Al₂Cu₃FeHf₂ (P3m1); r2SCAN + spin-orbit coupling; magnetocrystalline anisotropy K 0.38 MJ/m³; MAE 0.29 meV per magnetic atom
AuPdS₂ (R-3m), 197Au nuclear gamma resonance (NGR) spectrum; DFT-r2SCAN; nuclear quadrupole splitting of Au -4.71 mm/s; V_zz(Au) -44.4 ×10²¹ V/m²; electric field gradient asymmetry η at the gold nucleus 0.00
FeMn₃N (Pm-3m); r2SCAN + spin-orbit coupling; orbital moment μ_L of Mn for spins parallel to the c axis 0.007 μ_B; orbital moment μ_L of Fe for spins parallel to the c axis 0.062 μ_B; Mn orbital magnetic moment (spin quantization axis along a) 0.007 μ_B; Fe orbital magnetic moment (spin quantization axis along a) 0.052 μ_B
double perovskite MoZnSr₂O₆ (I4/m), Mn-for-Zn substitution (Mn_{Zn}), at the chemical potential limit most favorable to the defect; r2SCAN with HSE06 band edges; ΔE_f(q = 0) with the Fermi energy at the VBM 0.11 eV
2H-MoS₂ (P6₃/mmc), Ge-for-Mo substitution (Ge_{Mo}); r2SCAN+rVV10 with HSE06 band edges; (−1/−2) double acceptor level above the valence band 0.86 eV; (−1/−2) double acceptor level below the conduction band 0.62 eV
xenotime YPO4 (I41/amd), interstitial Y; DFT-HSE06; (−1/−3) transition level below the conduction band 1.71 eV
AuCoSb₂ (P-3m1); DFT-r2SCAN; V_zz(Au) -18.8 ×10²¹ V/m²; electric field gradient asymmetry η at the gold nucleus 0.00
silver(110)/ML bismuth oxyiodide; r2SCAN+rVV10; vacuum level (VL) shift due to the added sheet -0.092 eV
CoP₂O₇ (P2₁); r2SCAN+U; calculated density 3.36 g/cm3
OsTl₂I₂Br₄ (C2/m), 189Os nuclear gamma resonance (NGR) spectrum; r2SCAN+rVV10; eQV_zz(Os) 23.04 mm/s; V_zz(Os) 32.3 ×10²¹ V/m²; electric field gradient asymmetry η at the osmium nucleus 0.10
ZnPd₅ (Cmmm); DFT-r2SCAN; universal anisotropic index 1.5
Bi₃SbSe₆ (P2₁/m); r2SCAN + spin-orbit coupling (remark: The undoped crystal's own electrons and holes change the coefficient by 10 μV/K or more up to 10¹⁸ per cm³ at 600 K and up to 10¹⁹ at 900 K, and the second set's often at heavier doping and lower temperature too. Those values, of which some even have their sign reversed, hang on the gap, and on giving electrons and holes the same relaxation time. r2SCAN usually makes a gap too narrow. HSE06 gives these bands a gap of 0.86 eV); undoped σ/τ along the least conducting axis at 300 K 3.2e-06 ×10¹⁸ per Ω m s
AgFeSc₃ (P2₁/m); r2SCAN + spin-orbit coupling; magnetocrystalline anisotropy K 0.10 MJ/m³; MAE 0.066 meV per magnetic atom
FeAsSe (Pmn2₁); r2SCAN + spin-orbit coupling; orbital moment μ_L of Fe for spins parallel to the c axis 0.030 μ_B; Fe orbital magnetic moment (spin quantization axis along a) 0.027 μ_B
niobium phosphide (001) (I4₁md) on a niobium(100) (Im-3m) substrate; r2SCAN+rVV10 (remark: the work of separation and contact potential missed their lab checks); interfacial work of separation 4.80 J/m^2; interfacial contact potential 0.97 eV
Ga₃IrSc₄ (P4/mmm), 193Ir nuclear gamma resonance (NGR) spectrum; DFT-r2SCAN; nuclear quadrupole splitting of Ir -0.99 mm/s; V_zz(Ir) -6.41 ×10²¹ V/m²; electric field gradient asymmetry η at the iridium nucleus 0.00
Fe₂Cu₂Ba₃O₅Se₂ (I4/mmm); r2SCAN + spin-orbit coupling; orbital moment μ_L of Fe for spins parallel to the c axis 0.020 μ_B; orbital moment μ_L of Fe with magnetisation parallel to [110] 0.021 μ_B
Cr₂ScC₂ (Fddd); r2SCAN + spin-orbit coupling; magnetocrystalline anisotropy K 0.0041 MJ/m³; MAE 0.0007 meV per magnetic atom
CaBi2Ta2O9 (Cmc21), Pb on Bi's site, in the growth that favours it most; r2SCAN with HSE06 band edges; ΔE_f(q = +1) with the Fermi energy at the VBM -0.30 eV
RhCoAgF₆ (P312); r2SCAN+U; Ag root mean square displacement (1D RMSD) at 298 K 0.119 Å; Co root mean square displacement (1D RMSD) at 298 K 0.112 Å; Rh root mean square displacement (1D RMSD) at 298 K 0.101 Å; F root mean square displacement (1D RMSD) at 298 K 0.136 Å
AuAg₄Pd₄ (I4/mmm); DFT-r2SCAN; electric field gradient asymmetry η at the palladium nucleus 0.15
IrInO₄ (I4₁md); DFT-r2SCAN; C66 11.9 GPa
amorphous Co81B19; DFT-r2SCAN (remark: a learned potential made the glass); Young's modulus E 167.003 GPa
Os₃MnZr₂ (R-3m), 189Os nuclear gamma resonance (NGR) spectrum; DFT-r2SCAN; eQV_zz(Os) -16.23 mm/s; V_zz(Os) -22.8 ×10²¹ V/m²; electric field gradient asymmetry η at the osmium nucleus 0.53